Calculated properties

- Sc9Al3O2 (P-3m1), (0001) slab: DFT-r2SCAN r²SCAN ΔE_ads(O) -4.32 eV
- FePd8 (I4/mmm): DFT-r2SCAN formation energy E_f of the most favorable swap defect between two different elements 0.35 eV